At the DFT-PBEsol level, Ti<sub>4</sub>AgInN<sub>2</sub> (space group P-6m2) shows an electronic density of states near the Fermi level (within about 0.2 eV) of 0.540 states/eV per atom, a Hill shear modulus of 78.32 GPa, a polycrystalline Young's modulus (Hill) of 200.5 GPa, an elastic stiffness coefficient c<sub>11</sub> of 278.7 GPa, an elastic stiffness coefficient c<sub>12</sub> of 69.38 GPa and an elastic stiffness coefficient c<sub>13</sub> of 100.2 GPa.
At the LDA+SOC level, tantalum dioxide (space group P-3m1) shows an electronic density of states near the Fermi level (within about 0.2 eV) of 0.666 states/eV per atom and an average v<sub>F</sub> of 3.246 10⁵ m/s.
At the PBEsol+SOC level, TiMnTe<sub>4</sub> (space group P-3m1) shows an electronic density of states near the Fermi level (within about 0.2 eV) of 0.666 states/eV per atom, a largest local magnetic moment (spin contribution) of 3.023 μ_B and a maximum absolute m<sub>orb</sub> over all atomic sites of 0.077 μ_B.
At the HSE12 level, BaAgGe3 (space group I4mm) shows an electronic density of states near the Fermi level (within about 0.2 eV) of 0.165 states/eV per atom.
According to DFT-PBEsol, BaAgAl2 (space group R-3m) has an electronic density of states near the Fermi level (within about 0.2 eV) of 0.808 states/eV per atom, an average v<sub>F</sub> of 4.060 10⁵ m/s, a Hill shear modulus of 26.14 GPa, a polycrystalline Young's modulus (Hill) of 65.89 GPa, an elastic stiffness coefficient c<sub>11</sub> of 107.0 GPa and an elastic stiffness coefficient c<sub>12</sub> of 34.43 GPa.
According to hybrid DFT (HSE06), HfPd<sub>5</sub>Al (space group P4/mmm) has an electronic density of states near the Fermi level (within about 0.2 eV) of 0.153 states/eV per atom.
At the SCAN level, Mg<sub>4</sub>Al (space group Immm) shows an electronic density of states near the Fermi level (within about 0.2 eV) of 0.383 states/eV per atom.
According to PBEsol+SOC, Hf<sub>2</sub>TiMnAl<sub>3</sub> (space group P6mm) (remark: doubtful) has an electronic density of states near the Fermi level (within about 0.2 eV) of 0.782 states/eV per atom, a largest local magnetic moment (spin contribution) of 2.446 μ_B and a maximum absolute m<sub>orb</sub> over all atomic sites of 0.026 μ_B.
At the BEEF-vdW level, Ta<sub>2</sub>NbW<sub>5</sub> (space group P-4m2) shows an electronic density of states near the Fermi level (within about 0.2 eV) of 0.517 states/eV per atom.
At the DFT-PBEsol level, RhAl<sub>6</sub>Ge<sub>2</sub> (space group P-62m) shows an electronic density of states near the Fermi level (within about 0.2 eV) of 0.210 states/eV per atom.
At the DFT (r2SCAN) level, Pt7Ni (space group Fm-3m) (-1% biaxial strain in the (001) plane) shows an electronic density of states near the Fermi level (within about 0.2 eV) of 1.381 states/eV per atom, a spin polarisation near the Fermi level of -31.61 %, a largest local magnetic moment (spin contribution) of 1.132 μ_B, a strain energy of 2.852 meV/atom and a half-trace of the in-plane stress tensor (compression negative) of -3.064 GPa.
According to revTPSS, Hf4N (space group Pm-3m) (-2.25% uniaxial strain along [001]) has an electronic density of states near the Fermi level (within about 0.2 eV) of 0.866 states/eV per atom, a strain energy of 5.657 meV/atom and a σ (uniaxial, tension positive) of -4.663 GPa.
At the PBEsol+SOC level, FeCo<sub>4</sub>Mn (space group P6/mmm) (+2.4% [0001] uniaxial strain) (remark: doubtful) shows an electronic density of states near the Fermi level (within about 0.2 eV) of 0.983 states/eV per atom, a largest local magnetic moment (spin contribution) of 2.940 μ_B and a maximum absolute m<sub>orb</sub> over all atomic sites of 0.046 μ_B.
According to vdW-DF3-opt1, ZrTiSnSe<sub>6</sub> (space group P3m1) has an electronic density of states near the Fermi level (within about 0.2 eV) of 0.138 states/eV per atom.
At the DFT (r2SCAN) level, WMo<sub>2</sub>Mn (space group F-43m) shows an electronic density of states near the Fermi level (within about 0.2 eV) of 0.867 states/eV per atom and an average v<sub>F</sub> of 3.326 10⁵ m/s.
At the r2SCAN-L level, B2 IrAl (space group Pm-3m) (-2.25% uniaxial strain along [001]) shows an electronic density of states near the Fermi level (within about 0.2 eV) of 0.380 states/eV per atom, an average v<sub>F</sub> of 3.139 10⁵ m/s, a strain energy of 6.575 meV/atom and a σ (uniaxial, tension positive) of -6.832 GPa.